First-principles data

Task: estimate the rev-vdW-DF2//r2SCAN+rVV10 result for the reaction O-H* + Sn(tBu)(NMe2)3 → O-Sn(tBu)(NMe2)2* + HNMe2 (first ligand exchange) on hydroxylated Al2O3(0001) of the α phase, with 15.3 bridging OH groups per nm² (periodic cell with a 1.37 nm² cross section) (remark: r2SCAN+rVV10 missed its lab check on barriers; a lower path may exist; includes a rearrangement after desorption).
Answer: overall ΔE‡ including the desorption step (greatest rise from any state to any that follows it) 0.82 eV

Task: estimate the HSE06-D3(BJ)//r2SCAN+rVV10 with a CCSD(T) cluster correction result for the etch step (*O)2SiF2 + HF(g) + H2O(g) → (*O)SiF3 + *OH + H2O(g) (HF breaking the Si-O back bond, with H2O as the proton's relay) on α-quartz SiO2(0001) with 9.7 × 10¹⁴ F atoms/cm² (periodic slab with a lateral area of 1.44 nm²) (remark: r2SCAN+rVV10 missed its lab check on barriers; a barrierless path may exist; a better way to the gas may need less; a state may be no true minimum; the saddle may be that of another motion).
Answer: effective activation energy E_a,eff (largest rise from any state to any subsequent state, desorption included) 0.94 eV